Calculated properties

Q: What does GGA-PBEsol give for Ba2SrSnSe3S (space group Pm) (remark: doubtful)?
A: The hole mass (harmonic mean over directions) is 0.485 m_e.